Calculated properties

At the hybrid DFT (HSE06) level, Sn_Ga near the a-HfO2/a-InGa3Zn2O8 interface (a-InGa3Zn2O8 side, 0.4 Å from interface 2, site with 4 O nearest neighbors) (remark: one site in one model; shallow levels aren't counted) shows a stable charge across the gap of amorphous InGa3Zn2O8 of 1 e.